r²SCAN gives an O atom (bonded to 4 In; 3.34 Å from the defect) at an O vacancy with one H 4.0 Å away (charge -1; as H on metal; the missing O was bonded to 4 In; the metals nearest to the vacant site are In at 1.7 Å, In at 1.9 Å, In at 2.0 Å, Zn at 3.7 Å and Ga at 3.8 Å) in amorphous In-Ga-Zn-O (In:Ga:Zn = 4:1:1) (remark: not checked against measurements; a learned potential made the glass; metals trap two of the electrons, and in HSE06 such forms are almost never as stable as charge +1; without the cell's charged background, about 0.2 eV higher per unit of positive charge; with the core hole its sign may differ) an O 1s BE shift (initial state only) vs. mean O BE of the defect-free film of 0.42 eV and an initial-state chemical shift of the O 1s XPS binding energy from the same atom's defect-free value of 0.01 eV.
LAK on r²SCAN geometries gives an O atom (bonded to 3 In at 2.05 to 2.15 Å) in amorphous In-Ga oxide (In:Ga = 3:1) (defect-free, quenched sample 7) (remark: such values missed their lab check; a learned potential made the glass) a ¹⁷O quadrupolar coupling constant C_Q of 4.03 MHz.
harmonic transition-state theory on rev-vdW-DF2 gives the reaction Si2H6* → 2 SiH3* on Ni/Si-terminated NiSi(111) precovered with 1.3 iPr-amd per nm² (1.54 nm² cell, iPr-amd: N,N'-diisopropylacetamidinate) (remark: this method missed its lab check on clean surfaces' barriers; any barrier to entering the layer is left out) a log10 of the reactive uptake coefficient at 300 °C, excluding site blocking by the layer of -5.4.
LAK on r²SCAN geometries predicts that an O atom (bonded to 4 In; 3.84 Å from the defect) at an O vacancy (charge +2; the missing O was bonded to 4 In; nearest metals In at 2.3 Å, In at 2.7 Å, In at 2.7 Å, In at 2.9 Å and In at 3.5 Å) in indium zinc oxide (amorphous, 5 In per 1 Zn) (remark: such values missed their lab check; a learned potential made the glass; includes a lasting rearrangement of the glass) has a ¹⁷O quadrupolar coupling constant C_Q of 0.60 MHz.
RPBE on rescaled rev-vdW-DF2 geometries predicts that subsurface interstitial H under the Al-terminated γ-TiAl(110) surface (indices of the four-atom cell, the most weakly bound atom of an adsorbed layer of 10.2 H atoms/nm² (7 per cell), with the others left on the surface, most stable site 2.15 to 5 Å deep) (remark: the same calculation in rev-vdW-DF2 missed its lab check on pure metals) has a relative energy vs. surface H of 0.30 eV.
r²SCAN+rVV10 predicts that interstitial Ni in Al2SbAs (P-4m2) (an ordered alloy) has a Bader charge of the Ni atom in charge state +2 of 0.24 e, a Bader charge of the Ni atom in charge state +1 of -0.36 e and a Bader charge of the Ni atom in charge state 0 of -0.52 e.
r²SCAN+rVV10//rev-vdW-DF2 predicts that adsorbed COOH on Al/Ru-terminated RuAl(110) (remark: the same calculation in rev-vdW-DF2 missed its lab check; the slab's lower magnetic state isn't used) has a formation energy referenced to gas-phase H2O, CH4 and H2 of 1.10 eV.
optB88-vdW//rev-vdW-DF2 predicts that TiI4 adsorbed on Al-terminated Al3Ti(110) precovered with 3.6 CH3CH(CH2)CH3 per nm² (1.4 nm² cell) (remark: the same calculation in rev-vdW-DF2 missed its lab check on clean surfaces; it may split as it lands; it binds differently on the clean surface) has a weakening of adsorption relative to the clean surface (positive if weaker) of 1.35 eV.
DD-r²SCAN gives a vanadium substitutional on Si adjacent to a C monovacancy in 4H-SiC (on the hexagonal C and hexagonal Si sites, net moment 1 μB at charge 0 and 0 μB at charge -1) (remark: the spin is unsure; a lower electronic state was found; such values missed their lab check) a Franck–Condon shift d_FC in charge state 0, from the geometry of charge state -1 of 0.59 eV, an electron–phonon coupling strength (Huang–Rhys factor) in charge state 0, from the geometry of charge state -1 of 14, an effective phonon energy ħΩ in charge state 0, along the 0/-1 configuration coordinate of 39 meV, a Franck–Condon shift d_FC in charge state -1, from the geometry of charge state 0 of 0.68 eV, an electron–phonon coupling strength (Huang–Rhys factor) in charge state -1, from the geometry of charge state 0 of 14 and an effective phonon energy ħΩ in charge state -1, along the 0/-1 configuration coordinate of 46 meV.
HSE06-D3(BJ)//r²SCAN+rVV10 with a CCSD(T) cluster correction predicts that the etch step (*Si)2(*SiH)SiH + OH(g) → (*Si)2(*SiH)Si• + H2O(g) (OH• taking H) on H-terminated Si(100)-(2×1) (one H per dimer atom) (periodic slab with a lateral area of 1.18 nm²) (remark: not checked against measurements) has an E_rxn (non-interacting products minus non-interacting reactants) of -1.76 eV, a final-state energy relative to the separated reactants (products still adsorbed) of -1.96 eV and an energy required to desorb the volatile reaction product of 0.20 eV.
rev-vdW-DF2 gives the band of the scissor of NH2 bonded to two Hf (one mode per cell) at the reacting site before the step N-H* + SiMe3(NMe2) → N-SiMe3* + HNMe2 on aminated monoclinic HfO2(001) bearing 3.8 μ-NH2 and 3.8 μ-OH per nm² (lateral cell size 1.1 nm²) (remark: not checked against measurements) an infrared intensity per cell for polarization perpendicular to the surface of 22 km/mol.
LC-ωPBE-D3(BJ)/SMD//B3LYP-D4 predicts that the aqueous oxidation of the Si-As bond of SiH2(OH)-AsH2 (a cluster model of arsenic-doped silicon) by H2O2 with HCl (multi-step oxidation pathway, 3 extra explicit waters, 1 mol L⁻¹ pre-associated etchant) (remark: this method missed its lab check; the change with temperature is unreliable) has a common logarithm of the transition-state theory (TST) rate per bond per second with 1 molar pre-associated etchant at 80 °C of -3.6.